## thermal ALD of Cu on Cu(111) from [Cu(Me-amd)]2, then Zn(C2H5)2, doses: 10 Pa for 2 s then 100 Pa for 10 s, with 5 s purges, Me-amd: N,N'-dimethylacetamidinate
a mean-field microkinetic model on r2SCAN+rVV10//rev-vdW-DF2 (worse than guessing on published processes) results
remark: this model missed its lab check; the precursor already loosens a ligand as it lands; the model has no sink for the precursor's carbon, so any that stays limits growth; unlimited, CVD-like growth from an endless supply of gas, off the film's composition, with solid Cu5Zn8 favoured; the co-reactant alone keeps depositing its own metal; the outcome rests on a by-product's vapour pressure, which is very unsure
net Cu deposition per ALD cycle at 200 °C: 490 atoms/nm²
net Cu deposition per ALD cycle at 300 °C: 40000 atoms/nm²